First-principles data

The (11-20) surface plane of KPF6 [R-3] (3.7 Å thick film) was studied in HSE12s, where its ionization energy equals 11.32 eV.
The (100) surface plane of Cs2GeI4 [I4/mmm] (8.7 Å thick film) was studied in DFT-LDA, where its ionization energy equals 4.77 eV.
Within GGA-PBEsol, the (010) surface plane of ordered In0.75Ga0.25P0.25As0.75 [Cm] (8.4 Å thick film) is found to have an ionization energy of 5.04 eV.
The (11-20) surface plane of silver indium selenide (AgInSe2) [R3m] (8.6 Å thick film) was studied in HSE03 (remark: doubtful: this k-mesh is coarse for a metal), where its ionization energy equals 5.94 eV.
The (110) surface plane of SnSSe [F-43m] (9.4 Å thick film) was studied in mTASK, where its ionization energy equals 5.83 eV.
An isolated sheet of O3-NiO2 (4L) was studied in HSE06+D3, where its ionization energy equals 9.62 eV.
Within DFT-LDA, the (11-20) surface of Cs3K2AgSb2 [R-3m] (9.3 Å film) is found to have an ionization energy of 2.79 eV.
Within r²SCAN+SOC, the (010) surface of Cd2ZnS2Te [Cm] (6.2 Å film) is found to have an ionization energy of 5.80 eV.
Within HISS, an isolated sheet of nickel bismuth fluoride (NiBi2F8) is found to have an ionization energy of 9.80 eV.
Within rVV10, an isolated sheet of HfPtSe2Te2 [Cm] (1-layer slab) (remark: doubtful) is found to have an ionization energy of 4.98 eV.
Within r²SCAN, the (110) surface plane of cobalt chromium oxide (CoCrO4) [Cmcm] (4.5 Å thick film) is found to have an ionization energy of 7.24 eV.
The (110) surface of PbClBr [Pnma] (7.8 Å film) was studied in HISS, where its ionization energy equals 7.73 eV.